First-principles data

WCoSi4 [P4/mmm]; SevenNet-0 (machine-learned potential); softest optical mode frequency at q = 0 (negative if unstable): 135.0 cm⁻¹
ordered Ta1.5Nb0.5O5 [Amm2, No. 38]; PBEsol; softest optical mode frequency at q = 0 (negative if unstable): 51.53 cm⁻¹
AlN; r2SCAN; softest optical mode frequency at q = 0 (negative if unstable): 249.9 cm⁻¹
ordered Sn0.25Si0.75 [P-4m2, No. 115]; PET-OMat-S (machine-learned potential); softest optical mode frequency at q = 0 (negative if unstable): 97.47 cm⁻¹
Rh3Si2 [P-3m1, No. 164]; r2SCAN; softest optical mode frequency at q = 0 (negative if unstable): 176.4 cm⁻¹
ordered AlP0.375As0.625 [R3m, No. 160]; GFN1-xTB (tight binding); softest optical mode frequency at q = 0 (negative if unstable): 32.08 cm⁻¹
NaLaRu2O6 [P4/mmm, No. 123]; SevenNet-l3i5 (machine-learned potential); softest optical mode frequency at q = 0 (negative if unstable): -74.87 cm⁻¹
ordered In0.5Ga0.5S [R3m, No. 160], -2% equibiaxial strain in (0001); MACE-MPA-0+D3(BJ) (machine-learned potential); softest optical mode frequency at q = 0 (negative if unstable): 63.76 cm⁻¹
In2GaAlO6 [P-6m2], +2% biaxial strain in the (0001) plane; PBE; softest optical mode frequency at q = 0 (negative if unstable): 86.56 cm⁻¹
LuAlO3 [R3c, No. 161]; PBE; softest optical mode frequency at q = 0 (negative if unstable): 116.9 cm⁻¹
ordered Hf0.5Zr0.5O2 [P-4m2, No. 115], under 3 GPa; PET-OMat-S (machine-learned potential); softest optical mode frequency at q = 0 (negative if unstable): 89.41 cm⁻¹
ordered Mo0.5W0.5S2 [P-6m2, No. 187], -1% equibiaxial strain in (0001); PET-OMat-S+D3(BJ) (machine-learned potential); softest optical mode frequency at q = 0 (negative if unstable): 25.33 cm⁻¹